[RPBE at r2SCAN's lattice] β-Si3N4 (P6_3/m, #176), carbon-oxygen pair (C_{Si}–O_{N}), charge +1, Cs symmetry: mean distance from C to 3 N neighbours (for the defect's C) = 1.396 Å, mean distance from O to 2 Si neighbours (for the defect's O) = 1.653 Å